Simulation summary

Compound, Symmetry, System, Functional, Remark, Result, measured
cubic carnegieite NaAlSiO₄, -, holes, HSE06 with spin–orbit coupling, "The holes are so heavy that they may hop rather than move in bands, which the calculation assumes", Seebeck coefficient at 900 K (doping 1e+18 per cm³) 887 μV/K; Seebeck coefficient at 900 K (doping 1e+19 per cm³) 689 μV/K; Seebeck coefficient at 900 K (doping 1e+20 per cm³) 490 μV/K; Seebeck coefficient at 900 K (doping 1e+21 per cm³) 290 μV/K, -
half-Heusler LuNiSb, F-43m, -, HSE06 with spin–orbit coupling, -, undoped Seebeck coefficient (300 K) 100 μV/K; undoped Seebeck coefficient (600 K) 35 μV/K; undoped Seebeck coefficient (900 K) 18 μV/K, -
RbCuPdSe₅, P2₁/m, holes, r2SCAN with spin–orbit coupling, "The undoped crystal's own electrons and holes change the coefficient by 10 μV/K or more up to 10¹⁸ per cm³ at 900 K, and the second set's often at heavier doping and lower temperature too. Those values hang on the gap, and on giving electrons and holes the same relaxation time. r2SCAN usually makes a gap too narrow. HSE06 gives these bands a gap of 1.75 eV", Seebeck coefficient at 900 K (doping 1e+18 per cm³) 454 μV/K; Seebeck coefficient at 900 K (doping 1e+19 per cm³) 560 μV/K; Seebeck coefficient at 900 K (doping 1e+20 per cm³) 368 μV/K; Seebeck coefficient at 900 K (doping 1e+21 per cm³) 174 μV/K, -
BaMg₂Ti₂O₇, Imm2, conduction electrons, HSE06 with spin–orbit coupling, -, Seebeck coefficient at 900 K (doping 1e+18 per cm³) -771 μV/K; Seebeck coefficient at 900 K (doping 1e+19 per cm³) -573 μV/K; Seebeck coefficient at 900 K (doping 1e+20 per cm³) -375 μV/K; Seebeck coefficient at 900 K (doping 1e+21 per cm³) -181 μV/K, -
KCuTe, P6₃/mmc, -, r2SCAN+rVV10, -, mean on site force constant (K) 32 N/m; mean on site force constant (Cu) 67 N/m; mean on site force constant (Te) 105 N/m, -
B2 burnt lime, -, -, DFT (r2SCAN), has imaginary modes, most imaginary phonon frequency -128 cm-1; highest phonon frequency 540 cm-1; highest longitudinal phonon frequency at gamma 540 cm-1, CaO (Fm-3m): zone-centre LO phonon = 577 cm⁻¹
Ba6Ge2NF, P21/c, holes, r2SCAN with spin–orbit coupling, "The undoped crystal's own electrons and holes change the coefficient by 10 μV/K or more up to 10¹⁸ per cm³ at 600 K and up to 10¹⁹ at 900 K, and the second set's often at heavier doping and lower temperature too. Those values hang on the gap, and on giving electrons and holes the same relaxation time. r2SCAN usually makes a gap too narrow. HSE06 gives these bands a gap of 0.78 eV", highest power factor over relaxation time (300 K) 18 ×10¹⁰ W/(m K² s); highest power factor over relaxation time (600 K) 40 ×10¹⁰ W/(m K² s); highest power factor over relaxation time (900 K) 52 ×10¹⁰ W/(m K² s), -
Ti₃CSe, Cmcm, -, DFT (r2SCAN), -, phonon energy below which half of the resistivity at 77 K lies 18 meV, -
CsAgCl₃, I4/mmm, holes, r2SCAN with spin–orbit coupling, "The undoped crystal's own electrons and holes change the coefficient by 10 μV/K or more up to 10²¹ per cm³ at 300 K, up to 10²¹ at 600 K and up to 10²¹ at 900 K, and the second set's often at heavier doping and lower temperature too. Those values, of which some even have their sign reversed, hang on the overlap, and on giving electrons and holes the same relaxation time. r2SCAN can close a real gap. HSE06 gives these bands no gap", highest power factor over relaxation time (300 K) 0.064 ×10¹⁰ W/(m K² s); highest power factor over relaxation time (600 K) 0.73 ×10¹⁰ W/(m K² s); highest power factor over relaxation time (900 K) 1.4 ×10¹⁰ W/(m K² s), -
SrZnF4, Cmc21, -, DFT (r2SCAN), -, electronic permittivity 2.28; ionic permittivity 8.64; refractive index 1.51; birefringence 0.027; reflectance below the gap 0.041; electronic polarisability 5.87 Å³ per formula unit, SrZnF4 (I41/a): refractive index = 1.455 (at 589 nm)
MgRh4Ga3, R-3m, -, DFT (r2SCAN), -, plasma energy 4.7 eV; root mean square Fermi speed 0.71 ×10⁶ m/s; coupling weighted logarithmic mean phonon energy 18 meV; coupling weighted root mean square phonon energy 22 meV; lambda times mean square phonon energy 36 meV²; phonon energy below which half of lambda lies 18 meV, -
KSbS₂, C2/c, -, r2SCAN+rVV10, -, energy of formation -0.87 eV per atom, -